orthorhombic MgScAg10 (Imm2); TM (remark: doubtful: it includes the strain energy of another functional's geometry); formation energy referenced to the P-62m phases of ScAg5 and MgAg5 8.642 meV/atom